First-principles data

PBE predicts that the (110) facet of Nb (niobium metal) (slab thickness = 6.9 Å) (remark: doubtful: it includes the strain energy of another functional's geometry) has a specific surface energy of 2.03 J m-2. As measured, Nb (Im-3m) has a mean surface energy of 2.21 J/m² (at melting point, in vacuum, zero creep).
PBE+D3(BJ) predicts that the (11-20) surface of LaAgO2 in P63/mmc (7.7 Å film) (remark: doubtful: it includes the strain energy of another functional's geometry) has a specific surface energy of 0.98 J m-2.